First-principles data

- Al3Ga8Sr3 (Immm, No. 71): r²SCAN (remark: metallic, and in good metals electrons carry most of the heat) bulk-to-shear modulus ratio 2.13, longitudinal speed of sound 4.19 km/s, shear wave velocity 2.25 km/s, mean sound velocity v_m 2.52 km/s, T_Debye 272 K, minimal lattice thermal conductivity (k_min) 0.64 W m-1 K-1